First-principles data

crystal & space group & case & theory & remark & result \\
\hline
CoCl$_3$ & C2/m, #12 & 2D sheet, 1 layer & rVV10 & - & cleavage energy E$_{cl}$ 0.29 J m⁻² \\
Hg5BiTe6 & P1 & far pair & r²SCAN & doubtful: it includes the strain energy of another functional's geometry & E(pair) − E(isolated defects) -0.937 eV \\
CaCu$_2$O$_3$ & Pmmn, #59 & - & LDA & - & DOS near E$_F$ (about ±0.4 eV) 0.274 states/eV per atom \\
HfTa5W6 & C2/m & neutral Ta-on-W antisite (14-fold site), 24-atom cell, from the pure elements & MACE-MPA-0 (machine-learned potential) & - & formation energy 0.25 eV \\